DFT results

the sodium rhodium selenide NaRhSe₂ (R3m) was studied in PET-OMat-S (machine-learned potential), where its incompressibility equals 58 GPa.

Within GGA-PBEsol, NbV₄W₅ intermetallic (P4/mmm) is found to have an incompressibility of 260 GPa.